formula, case, functional, remark, result
diamond (C), "complex of substitutional Al and substitutional O, charge-state-specific ground-state geometry", DD-r2SCAN, -, transition level above valence band (0/-1) 3.18 eV; pressure coefficient of the transition level's height above the valence band (0/-1) -2 meV/GPa; pressure coefficient of the transition level's depth below the conduction band (0/-1) 8 meV/GPa
gaseous GaH3(thf), name: trihydrido(tetrahydrofuran)gallium, ωB97M-V//ωB97X-D3(BJ), -, H 1s share of the orbital emptied by vertical ionization 66 %; Ga 4p share of the orbital emptied by vertical ionization 26 %; root-mean-square radius of the orbital emptied by vertical ionization 1.7 Å
polar orthorhombic HfO2 (space group 29) with a cation-site Ce fraction of 6.25%, "ε_xx = ε_yy = -3% referred to the polar phase's (001) plane, this phase's own lowest-energy orientation, one SQS realization, Hf30Ce2O64", r2SCAN+rVV10, -, mean Bader charge of Ce 2.41 e; mean Bader charge of Hf 2.73 e; mean Bader charge of O -1.35 e
gas-phase dissociative electron attachment e⁻ + Ta(NtBu)(NH2) → Ta(NH2)⁻ + NtBu, -, B2GP-PLYP-D3(BJ)//ωB97X-D3(BJ), not checked against measurements; spin-contaminated, thermochemical threshold energy at 0 K 6.03 eV